Simulation summary

At the r2SCAN+rVV10 level, the (110) surface of Fe4Pt5 [I4/mmm] (22.7 Å film) shows a density of states within about 0.2 eV of the Fermi energy of 0.763 states/eV per atom, a spin polarization ratio near the Fermi energy of -52.57 % and a largest on-site spin moment of 3.456 Bohr magnetons.